With CHGNet 0.3.0 (machine-learned potential), we obtain for Cu3Au-type PdAu<sub>3</sub> a bulk modulus of 146 GPa.
Calculations on RuCo4Cu [C2/m] with MACE-MPA-0 (machine-learned potential) yield a bulk modulus of 192 GPa.
Calculations on Ag3SCl [R3] with PET-MAD-S 1.6 (machine-learned potential) yield a bulk modulus of 41 GPa.
With MACE-MPA-0 (machine-learned potential), we obtain for Ni a bulk modulus of 216 GPa. As measured, it has a bulk modulus of 177.3 GPa (293 K, unmagnetised, soft).
Calculations on Ga<sub>2</sub>InSbAs<sub>2</sub> [P3m1] with vdW-DF-C09 yield a bulk modulus of 53 GPa.
With MACE-MPA-0 (machine-learned potential), we obtain for CdZnSn<sub>2</sub>Sb<sub>4</sub> [Ama2] a bulk modulus of 39 GPa.
With PET-OMat-S (machine-learned potential), we obtain for Mn<sub>6</sub>Cd<sub>2</sub>CN [P4/mmm] a bulk modulus of 90 GPa.
Calculations on NbW2MoSe8 [Pmm2] with GFN1-xTB (tight binding) yield a bulk modulus of 51 GPa.